DFT results

DFT (PBEsol) predicts that arsenic incorporated on the sulfur sublattice (AsS) (site 1 of 4) in monoclinic CsCrP2S7 in C2 (1 in 28) has a net magnetic moment of the simulation cell (spin only) of 11 μB and a maximum site-projected spin moment of 2.650 μB.

DFT (LDA) gives a neutral H interstitial in Mn2Ga2S5 in P-3m1 (36-atom cell) (remark: not the ground state; doubtful: the moment doesn't fit the electron count, so bands are partly filled on this k-mesh) a net magnetic moment of the simulation cell (spin only) of 38.25 μB and a maximum site-projected spin moment of 4.609 μB.

rev-vdW-DF2 gives Na substituting for Nb in fergusonite LuNbO4 in C2/c (1 in 4) a net magnetic moment of the simulation cell (spin only) of 4 μB and a maximum site-projected spin moment of 0.627 μB.

DFT (PBEsol) gives a neutral lead-on-thallium antisite defect (PbTl) in monoclinic Tl2PbHfSe4 in C2/c (32-atom cell) (remark: doubtful) a net magnetic moment of the simulation cell (spin only) of 0.304 μB and a maximum site-projected spin moment of 0.047 μB.

r2SCAN+rVV10 predicts that a neutral vacancy on the oxygen sublattice (VO) (next to 1 Bi, 1 Ir and 1 Sc) in orthorhombic Sc2IrBiO8 in Cmmm (24-atom cell) (remark: not the ground state) has a net magnetic moment of the simulation cell (spin only) of 4 μB and a maximum site-projected spin moment of 0.946 μB.

r2SCAN-L predicts that a neutral vacancy on the molybdenum sublattice (VMo) in orthorhombic MgMoO4 (magnesium molybdate) in Cmcm (36-atom cell) has a net magnetic moment of the simulation cell (spin only) of 2 μB and a maximum site-projected spin moment of 0.742 μB.

PBEsol+SOC predicts that molybdenum incorporated on the aluminum sublattice (MoAl) in zinc-blende aluminum phosphide (1 in 27) (remark: doubtful: the moment doesn't fit the electron count, so bands are partly filled on this k-mesh) has a net magnetic moment of the simulation cell (spin only) of 1.757 μB, a maximum site-projected spin moment of 1.118 μB and a largest orbital moment magnitude on any atom of 0.033 μB.

DFT (r2SCAN) predicts that O substituting for N (4-fold site) in NaN3 in R-3m (1 in 39) has a net magnetic moment of the simulation cell (spin only) of 1 μB and a maximum site-projected spin moment of 0.284 μB.

DFT (PBEsol) predicts that magnesium incorporated on the lead sublattice (MgPb) in beta-lead dioxide (1 in 8) has a net magnetic moment of the simulation cell (spin only) of 1.986 μB and a maximum site-projected spin moment of 0.256 μB.

DFT (PBEsol) gives titanium incorporated on the scandium sublattice (TiSc) in triclinic ScInF4 in P-1 (1 in 6) (remark: doubtful: it relaxed to a cell whose proportions differ from the given one's by over 8%) a net magnetic moment of the simulation cell (spin only) of 1 μB and a maximum site-projected spin moment of 0.715 μB.

LAK gives the neutral barium self-interstitial (Ba_i) in trigonal BaPbOsO6 in P312 (27-atom cell) a net magnetic moment of the simulation cell (spin only) of 2 μB and a maximum site-projected spin moment of 0.631 μB.

hybrid DFT (HSE06) predicts that a neutral vacancy on the gallium sublattice (VGa) in rhombohedral Al3GaSb3As in R3m (32-atom cell) (remark: doubtful) has a net magnetic moment of the simulation cell (spin only) of 3 μB and a maximum site-projected spin moment of 0.270 μB.

BEEF-vdW gives a neutral vacancy on the germanium sublattice (VGe) in monoclinic WGeAs in C2/m (36-atom cell) (remark: doubtful: the moment doesn't fit the electron count, so bands are partly filled on this k-mesh) a net magnetic moment of the simulation cell (spin only) of 0.524 μB and a maximum site-projected spin moment of 0.203 μB.

DFT (PBEsol) predicts that gold incorporated on the iridium sublattice (AuIr) in cubic CrIr3 in Pm-3m (1 in 24) (remark: doubtful) has a net magnetic moment of the simulation cell (spin only) of 10.39 μB.

DFT (r2SCAN) gives barium incorporated on the calcium sublattice (Ba_Ca) in monoclinic CaV2O5 in P2_1/m (1 in 4) a net magnetic moment of the simulation cell (spin only) of 0.000 μB and a maximum site-projected spin moment of 0.771 μB.

DFT (r2SCAN) gives a neutral vacancy on the aluminum sublattice (VAl) (site 2 of 2) in monoclinic ZnAl2SnN4 in Pm (32-atom cell) a net magnetic moment of the simulation cell (spin only) of 2.994 μB and a maximum site-projected spin moment of 0.665 μB.